Computed values

When the reaction O-H* + Hf(OtBu)4 → O-Hf(OtBu)3* + tBuOH (Hf(OtBu)4 = tetrakis(tert-butoxo)hafnium) on a-Al$_{2}$O$_{3}$ (7.2 OH/nm²) (A = 2.22 nm², P = 10 Pa) is calculated with transition-state theory on r²SCAN+rVV10 (remark: this method missed its lab check on sticking probabilities; an approximate top, which may be no true saddle; one patch of a glass that a learned potential made; other bonds change too; the slab has a lower form), the log k$_{b}$ (base 10, backward reaction, s⁻¹) at 250 °C is 10.3 and the base-10 logarithm of the reactive sticking coefficient, 250 °C is 0.0. We ran transition-state theory on optB88-vdW//r²SCAN+rVV10 on the reaction Ta(NMe2)5 → C10H29N5Ta* + H* (by C-H scission; Ta(NMe2)5 = pentakis(dimethylamido)tantalum) at a full inhibitor layer of acetic acid (bound by AcOH → C2H3O2* + ½ H2; 6.7 per nm²) on bare Cu(111) (1.48 nm² cell, gas at 10 Pa) (remark: not checked against measurements; a higher saddle may lie on the way; a product has no bond to the surface, and might desorb; the inhibitors move aside, over an unknown barrier; with estimated vibrations) and found that its log k$_{b}$ (base 10, backward reaction, s⁻¹) at 250 °C is 3.3. We ran transition-state theory on optB88-vdW//r²SCAN+rVV10 on the reaction C2H5O* → C2H5* + O* at a full inhibitor layer of ethanol (bound by EtOH → C2H5O* + ½ H2; 6.7 per nm²) on clean W(110) surface (slab cell with a surface area of 1.48 nm²) (remark: r2SCAN+rVV10 missed its lab check on layers' densities and losses; a lower path may exist; the products may lie far above their lowest places) and found that its log k$_{b}$ (base 10, backward reaction, s⁻¹) at 250 °C is -4.9. We ran transition-state theory on r²SCAN+rVV10 on the reaction N-H* + MoCl5 → N-MoCl4* + HCl at a full inhibitor layer of acetic acid (bound by AcOH + NH2* → C2H3O2* + NH3; 4.3 per nm²) on a-Si$_{3}$N$_{4}$ slab terminated by NH$_{2}$ (4.3 nm⁻²) and NH (4.3 nm⁻²) (A = 1.16 nm², P = 10 Pa) (remark: not checked against measurements; a higher saddle may lie on the way; from a constrained structure, not a true saddle; its edge-sharing tetrahedra may be unusually reactive; one patch of a glass that a learned potential made; the by-product is still bonded; the slab has a lower form; with estimated vibrations) and found that its log k$_{b}$ (base 10, backward reaction, s⁻¹) at 400 °C is 9.0. We ran transition-state theory on r²SCAN+rVV10 on the reaction O-H* + HfCl4 → O-HfCl3* + HCl at a full inhibitor layer of acetic acid (bound by AcOH + OH* → C2H3O2* + H2O; 3.9 per nm²), less one molecule per cell, on amorphous Ta2O5 with 4.7 OH per nm² (1.27 nm² cell, gas at 10 Pa) (remark: not checked against measurements; one patch of a glass that a learned potential made; other bonds change too; the slab has a lower form; with estimated vibrations) and found that its log k$_{b}$ (base 10, backward reaction, s⁻¹) at 250 °C is 10.0, its k$_{B}$ T² d ln k$_{des}$/dT for the gaseous product at 250 °C is 0.44 eV, its lg(A/s⁻¹), desorption of the gaseous product, T = 250 °C is 15.5 and its log10(k$_{des}$/s⁻¹) of the gaseous product at 250 °C is 11.2. When the reaction Ru(acac)2(CO)2 → Ru(acac)2(CO)* + CO (Ru(acac)2(CO)2 = bis(acetylacetonato)dicarbonylruthenium) at a full inhibitor layer of acetic acid (bound by AcOH + OH* → C2H3O2* + H2O; 3.4 per nm²) on a-SiO$_{2}$ (4.1 OH/nm²) (A = 1.45 nm², P = 10 Pa) is calculated with transition-state theory on ωB97M-V//r²SCAN+rVV10 (remark: not checked against measurements; an unconfirmed saddle; one patch of a glass that a learned potential made; the slab has a lower form; with estimated vibrations), the log k$_{b}$ (base 10, backward reaction, s⁻¹) at 250 °C is 10.1 and the base-10 logarithm of the reactive sticking coefficient, 250 °C is -14.0. We ran transition-state theory on optB88-vdW//r²SCAN+rVV10 on the reaction [C2H5O]* + HfCl4 → Cl* + [C2H5O]HfCl3 at a full inhibitor layer of ethanol (bound by EtOH → C2H5O* + ½ H2; 6.7 per nm²), less one molecule per cell, on clean TiN(100) surface (A = 1.78 nm², P = 10 Pa) (remark: not checked against measurements; from a constrained structure, not a true saddle; in the adsorbed product the ligand only bridges to the surface; the constraint may raise the top; the products lie above the transition state; with estimated vibrations) and found that its log k$_{b}$ (base 10, backward reaction, s⁻¹) at 250 °C is 2.0. We ran transition-state theory on rev-vdW-DF2//r²SCAN+rVV10 on the reaction C2H3O2* + NH3 → AcOH + NH2* at a full inhibitor layer of acetic acid (bound by AcOH → C2H3O2* + ½ H2; 7.6 per nm²) on clean Ru(0001) surface (A = 1.57 nm², P = 10 Pa) (remark: r2SCAN+rVV10 missed its lab check on layers' densities and losses) and found that its log k$_{b}$ (base 10, backward reaction, s⁻¹) at 250 °C is 12.7 and its base-10 logarithm of the reactive sticking coefficient, 250 °C is -13.5. When the reaction O-H* + Ru(EtCp)2 → O-Ru(EtCp)* + EtCpH (Ru(EtCp)2 = bis(ethylcyclopentadienyl)ruthenium) on a-HfO$_{2}$ (6.7 OH/nm²) (A = 1.19 nm², P = 10 Pa) is calculated with transition-state theory on rev-vdW-DF2//r²SCAN+rVV10 (remark: this method missed its lab check on sticking probabilities; one patch of a glass that a learned potential made), the log k$_{b}$ (base 10, backward reaction, s⁻¹) at 250 °C is 6.5 and the base-10 logarithm of the reactive sticking coefficient, 250 °C is -14.3. We ran transition-state theory on r²SCAN+rVV10 on the reaction O-H* + RuO4 → O-RuO3(OH)* on OH-terminated wurtzite ZnO(0001) with a bridging hydroxyl density of 5.6 nm⁻² (A = 1.08 nm², P = 10 Pa) (remark: this method missed its lab check on sticking probabilities; a higher saddle may lie on the way; other bonds change too; the path was followed in a higher electronic state; the polar slab has an unscreened field) and found that its log k$_{b}$ (base 10, backward reaction, s⁻¹) at 250 °C is 11.0. We ran transition-state theory on rev-vdW-DF2//r²SCAN+rVV10 on the reaction O-H* + MoCp2H2 → O-MoH2(C5H5)* + CpH (MoCp2H2 = bis(cyclopentadienyl)dihydridomolybdenum) on hydroxylated m-ZrO$_{2}$(-111) surface (4.5 bridging OH/nm²) (A = 1.33 nm², P = 10 Pa) (remark: this method missed its lab check on sticking probabilities) and found that its log k$_{b}$ (base 10, backward reaction, s⁻¹) at 250 °C is 7.0 and its base-10 logarithm of the reactive sticking coefficient, 250 °C is -11.4. We ran transition-state theory on rev-vdW-DF2//r²SCAN+rVV10 on the reaction CH3S* → CH3* + S* at a full inhibitor layer of methanethiol (bound by MeSH → CH3S* + ½ H2; 7.8 per nm²) on bare Mo(110) (1.54 nm² cell) (remark: r2SCAN+rVV10 missed its lab check on layers' densities and losses; the products may lie far above their lowest places) and found that its log k$_{b}$ (base 10, backward reaction, s⁻¹) at 250 °C is 5.4. When the reaction O-H* + Hf(NMe2)4 → O-Hf(NMe2)3* + HNMe2 (Hf(NMe2)4 = tetrakis(dimethylamido)hafnium) at a full inhibitor layer of acetic acid (bound by AcOH + OH* → C2H3O2* + H2O; 4.1 per nm²), less one molecule per cell, on amorphous MoO3 with 4.1 OH per nm² (a model of molybdenum's native oxide) (1.46 nm² cell, gas at 10 Pa) is calculated with transition-state theory on r²SCAN+rVV10 (remark: not checked against measurements; a structure isn't fully relaxed; from a constrained structure, not a true saddle; one patch of a glass that a learned potential made; the reference layer relaxed to a lower form; the true top may be higher; with estimated vibrations), the log k$_{b}$ (base 10, backward reaction, s⁻¹) at 250 °C is 2.1 and the base-10 logarithm of the reactive sticking coefficient, 250 °C is 0.0. When the reaction Mo(NtBu)2(NMe2)* + H2 → MoH(NtBu)2* + HNMe2 on AlN(0001), with NH2 on three in four of the top Al atoms and NH3 on the rest, carrying the product of N-H* + Mo(NtBu)2(NMe2)2 → N-Mo(NtBu)2(NMe2)* + HNMe2 (1.00 nm² cell, gas at 10 Pa) is calculated with transition-state theory on rev-vdW-DF2//r²SCAN+rVV10 (remark: not checked against measurements; the polar slab has an unscreened field; the precursor's own reaction is doubtful; the reference surface relaxed to a lower form), the log k$_{b}$ (base 10, backward reaction, s⁻¹) at 250 °C is 0.6 and the base-10 logarithm of the reactive sticking coefficient, 250 °C is -18.8. We ran transition-state theory on r²SCAN+rVV10 on the reaction Si(nPr)(OMe)3 → C6H15O3Si* + H* (by C-H scission; Si(nPr)(OMe)3 = trimethoxy(propyl)silane) on clean C54-TiSi$_{2}$(001) surface (A = 1.57 nm², P = 10 Pa) (remark: this method missed its lab check on sticking probabilities; a lower, reacted state exists; the slab has a lower form; with estimated vibrations) and found that its log k$_{b}$ (base 10, backward reaction, s⁻¹) at 250 °C is 10.2 and its base-10 logarithm of the reactive sticking coefficient, 250 °C is -0.5.